We ran r²SCAN with HSE06 band edges on interstitial Co in ceria (CeO2) (space group Fm-3m) (remark: a lower state may be missing; a charge may not be stable; a further charge may be stable) and found that its q_max (stable charge states) is 5 e.
When Mn on the Bi site in rhombohedral bismuth(III) telluride (space group R-3m) is calculated with HSE06 hybrid DFT (remark: a further charge may be stable; this method missed its lab check), the q_max (stable charge states) is 0.00 e and the lowest stable net charge is -1 e.
When Be on the Al site in ordered Ga0.25Al0.75P (space group P-43m) (chemically ordered alloy) is calculated with r²SCAN with HSE06 band edges (remark: this method missed its lab check), the q_max (stable charge states) is 0.00 e and the lowest stable net charge is -1 e.
We ran r²SCAN+rVV10 with HSE06 band edges on Re on the Ga site in ordered Ga0.5Al0.5Sb (space group P-4m2) (chemically ordered alloy) and found that its q_max (stable charge states) is 1 e and its lowest stable net charge is 0.00 e.
When interstitial B in Bi3SbTe6 (space group R-3m) (chemically ordered alloy) is calculated with HSE06 hybrid DFT (remark: a lower state may be missing; a further charge may be stable; this method missed its lab check), the q_max (stable charge states) is 3 e and the lowest stable net charge is 0.00 e.
We ran HSE06 hybrid DFT on Si on the Se site in ordered Mg0.125Zn0.875Se (space group F-43m) (ordered alloy, 16e site, 4 Zn neighbours at a mean 2.47 Å) (remark: a further charge may be stable) and found that its q_max (stable charge states) is 4 e and its lowest stable net charge is -2 e.
We ran r²SCAN with HSE06 band edges on Re on Zn's site in zinc-blende ZnS (space group F-43m) (remark: a further charge may be stable; a charge may not be stable) and found that its q_max (stable charge states) is 3 e.
We ran DD-RSH-CAM on Ba on the Zn site in indium gallium zinc oxide (ZnInGaO4) (space group R3m) (remark: a further charge may be stable) and found that its q_max (stable charge states) is 1 e.
We ran DD-RSH-CAM on Al on Mg's site in MgZn3Se4 (space group P-43m) (an ordered alloy) (remark: this method missed its lab check) and found that its q_max (stable charge states) is 1 e and its lowest stable net charge is 0.00 e.
When interstitial Au in ordered In0.5Al0.5P (space group P-4m2) is calculated with HSE06 hybrid DFT (remark: a lower state may be missing; this method missed its lab check), the q_max (stable charge states) is 1 e and the lowest stable net charge is -1 e.
We ran DD-RSH-CAM on Sc on Zn's site in MgZnO2 (space group Pmc21) (an ordered alloy) (remark: a further charge may be stable; this method missed its lab check) and found that its q_max (stable charge states) is 1 e and its lowest stable net charge is 0.00 e.
When interstitial Au in zircon (ZrSiO4) is calculated with HSE06 hybrid DFT (remark: a lower state may be missing; the carriers may be the host's own; a further charge may be stable; this method missed its lab check), the q_max (stable charge states) is 3 e.
We ran HSE06 hybrid DFT on Re on the In site in ordered In0.75Al0.25As (space group P-43m) (chemically ordered alloy) (remark: a charge may not be stable) and found that its q_max (stable charge states) is 2 e.
We ran r²SCAN+rVV10 with HSE06 band edges on Co on the Mg site in ordered Mg0.75Cd0.25Te (space group P-43m) (chemically ordered alloy) (remark: a further charge may be stable; a charge may not be stable; this method missed its lab check) and found that its q_max (stable charge states) is 1 e.
We ran r²SCAN with HSE06 band edges on Hf on the Ga site in luzonite Ga0.75Al0.25As (chemically ordered alloy) (remark: this method missed its lab check) and found that its q_max (stable charge states) is 1 e and its lowest stable net charge is 0.00 e.
We ran HSE06 hybrid DFT on Be on the Sb site in orthorhombic antimony(III) sulfide (substitutional on Wyckoff letter c (multiplicity 4), sulfur coordination number 6, mean neighbour distance 2.84 Å) (remark: not checked against measurements) and found that its q_max (stable charge states) is 1 e and its lowest stable net charge is -1 e.
We ran HSE06 hybrid DFT on Nb on the Ge site in ordered GeSe0.25S0.75 (space group P-1) (ordered alloy, Wyckoff position 2i, coordinated by 3 S at an average distance of 2.44 Å) (remark: a charge may not be stable) and found that its q_max (stable charge states) is 2 e and its lowest stable net charge is -2 e.
When Sb on the Mg site in normal spinel magnesium aluminum oxide is calculated with r²SCAN with HSE06 band edges, the q_max (stable charge states) is 3 e and the lowest stable net charge is -1 e.
We ran HSE06 hybrid DFT on (CO)_S defect in isolated 1L 1T-HfS2 (remark: a charge is only barely stable) and found that its upper end of the range of stable charges is 2 e and its lower end of the range of stable charges is -2 e.
We ran r²SCAN with HSE06 band edges on Hf on the Pb site in orthorhombic lead zirconium oxide (4g Wyckoff position, first coordination shell of 4 oxygen atoms at an average distance of 2.50 Å) (remark: a further charge may be stable) and found that its q_max (stable charge states) is 2 e and its lowest stable net charge is -1 e.
We ran r²SCAN with HSE06 band edges on Sn on the Zn site in ordered ZnSe0.25S0.75 (space group P-43m) (chemically ordered alloy) and found that its q_max (stable charge states) is 2 e and its lowest stable net charge is 0.00 e.
We ran dielectric-dependent range-separated hybrid r²SCAN on vanadium on Mo's site beside O on Te's site in free-standing monolayer 2H-MoTe2 (remark: a charge is only barely stable) and found that its upper end of the range of stable charges is 1 e and its lower end of the range of stable charges is -1 e.
We ran r²SCAN with HSE06 band edges on interstitial Pt in wurtzite BeO (space group P63mc) (remark: a further charge may be stable; a lower state may be missing) and found that its q_max (stable charge states) is 4 e and its lowest stable net charge is -4 e.
We ran DD-RSH-CAM on B on Se's site in rhombohedral Bi2Se3 (space group R-3m) (on the 3a site with 6 Bi neighbours at a mean 3.07 Å) (remark: a further charge may be stable; this method missed its lab check) and found that its q_max (stable charge states) is 5 e.
We ran HSE06 hybrid DFT on C on the Y site in orthorhombic yttrium trifluoride (space group Pnma) (remark: this method missed its lab check) and found that its q_max (stable charge states) is 1 e and its lowest stable net charge is -5 e.
We ran r²SCAN with HSE06 band edges on Li on the Ta site in anosovite-type tantalum(V) nitride (substitutional on Wyckoff letter c (multiplicity 4), nitrogen coordination number 6, mean neighbour distance 2.08 Å) (remark: a further charge may be stable) and found that its q_max (stable charge states) is 2 e.
When As on the S site in galena (lead sulphide) (space group Fm-3m) is calculated with HSE06 hybrid DFT (remark: this method missed its lab check), the q_max (stable charge states) is 0.00 e and the lowest stable net charge is -1 e.
We ran DD-RSH-CAM on Ce on the Hf site in ferroelectric orthorhombic hafnium dioxide (remark: a further charge may be stable; not checked against measurements) and found that its q_max (stable charge states) is 0.00 e.
We ran HSE06 hybrid DFT on Sn on the Al site in ordered In0.25Al0.75As (space group P-43m) (chemically ordered alloy) (remark: a lower state may be missing; a further charge may be stable; this method missed its lab check) and found that its q_max (stable charge states) is 1 e.
When Cd on the Ge site in argutite (germanium oxide) is calculated with DD-RSH-CAM (remark: a further charge may be stable), the q_max (stable charge states) is 0.00 e and the lowest stable net charge is -2 e.
We ran DD-RSH-CAM on In on C's site in Si2CN4 (space group Aea2) (remark: a charge may not be stable; the carriers may be the host's own; a further charge may be stable; this method missed its lab check) and found that its q_max (stable charge states) is 3 e.
We ran HSE06 hybrid DFT on interstitial Co in hexagonal lanthanum(III) oxide (remark: a lower state may be missing; the carriers may be the host's own; a charge may not be stable; a further charge may be stable; this method missed its lab check) and found that its q_max (stable charge states) is 5 e.